{"formula": "C15H17NO2S", "sg": "No. 2", "xc": "r2SCAN+rVV10", "m*_DOS (electrons) [m_e]": 10, "effective conduction band density of states (300 K) [per cm³]": 8.4e+20, "ΔE to next CB [eV]": 0.00, "valence-band hole effective mass [m_e]": 26, "mh* (DOS) [m_e]": 14, "valence band effective density of states Nv at room temperature [per cm³]": 1.3e+21}
{"formula": "NH4BF4", "sg": "Pnma", "xc": "r2SCAN+rVV10", "m*_DOS (electrons) [m_e]": 0.60, "effective conduction band density of states (300 K) [per cm³]": 1.2e+19, "ΔE to next CB [eV]": 1.99, "valence-band hole effective mass [m_e]": 23, "mh* (DOS) [m_e]": 17, "valence band effective density of states Nv at room temperature [per cm³]": 1.8e+21}